Computed values

Calculations on the aqueous cleavage of the Si-Si bond of SiH(SiH3)2-SiH3 (a cluster model of silicon) by NH2O⁻ (3 further explicit waters, etchant at 1 mol/L, associative path) with ωB97M-V/C-PCM//B3LYP-D4 (remark: this method missed its lab check) yield a Gibbs energy of the reactant complex relative to the separated reactants (25 °C) of 27.6 kJ/mol, a Gibbs energy of the first transition state relative to the separated reactants (Si-O forms, 25 °C) of 27.4 kJ/mol, a Gibbs energy of the first intermediate relative to the separated reactants (adduct, 25 °C) of 6.3 kJ/mol, a Gibbs energy of the second intermediate relative to the separated reactants (with the bond broken and a new group on the center, 25 °C) of 38.2 kJ/mol, a Gibbs energy of the third transition state relative to the separated reactants (Si-O forms and H transfer, 25 °C) of 55.7 kJ/mol and a Gibbs energy of the product complex relative to the separated reactants (25 °C) of -57.9 kJ/mol.
Calculations on Zn/Si co-doped zinc-blende GaN (16.7% Zn and 16.7% Si, as fractions of cation sites) (stress-free, one quasi-random Ga32Zn8Si8N48 cell) with r²SCAN+rVV10 (remark: not checked against measurements) yield an energy relative to the wurtzite phase of -16.5 meV per formula unit.